- MgO, N_O, charge +2, spin 1/2, about C2v symmetry, nucleus: Mg with 5 O at 2.01 to 2.11 Å and 1 N at 2.33 Å, 2.33 Å from the atom with the most spin, mean of 2 alike: DD-PBE0 on HSE06 geometries (remark: this charge is never the stable one; the isotropic part lacks core polarization) isotropic HFCC of magnesium-25 -0.81 MHz, anisotropic ²⁵Mg hyperfine coupling constant b (A∥ = a + 2b) -1.02 MHz